{"formula": "GaAl3As4", "sg": "#115", "case": "(114) surface", "xc": "r2SCAN", "ionization potential [eV]": 5.52}
{"formula": "TiWO4", "sg": "#65", "xc": "r2SCAN+rVV10", "volume per atom [Å3/atom]": 10.7}
{"formula": "CoAl(BO3)2", "sg": "#155", "xc": "r2SCAN", "volume per atom [Å3/atom]": 7.9}
{"formula": "Ba2Sr3P3H", "sg": "#185", "case": "(10-12) surface", "xc": "r2SCAN", "E_surf [J/m^2]": 0.53}
{"formula": "TlRaO3", "sg": "#221", "xc": "r2SCAN", "net spin moment [μ_B/atom]": 0.00}
{"formula": "ternary skutterudite Ge3Ir2Se3", "sg": "R-3", "case": "wavelength: 470, thickness: 500, diameter: 20, bias: 1.2, gap: HSE06, bands: semilocal", "xc": "HSE06, with r2SCAN's spin-orbit correction", "theoretical absorber energy bandgap (Eg) in the photodiode [eV]": 1.44}
{"formula": "Ba2Pd", "sg": "#164", "xc": "r2SCAN", "ΔEf [eV per atom]": -0.45}
{"formula": "vanadium monoxide", "sg": "#221", "xc": "r2SCAN", "incompressibility [GPa]": 244}
{"formula": "CoNi", "sg": "#141", "case": "(213) surface", "xc": "r2SCAN", "E_surf [J/m^2]": 2.54}
{"formula": "Gd4Al4O11", "sg": "#6", "xc": "HSE06", "theoretical lowest direct bandgap [eV]": 2.51, "theoretical band gap with SOC [eV]": 2.23}
{"formula": "Mg2SnAs2", "sg": "#164", "xc": "r2SCAN+rVV10", "net spin moment [μ_B/atom]": 0.00}
{"formula": "CsTi3Bi5", "sg": "P6/mmm", "xc": "r2SCAN+rVV10", "incompressibility [GPa]": 32}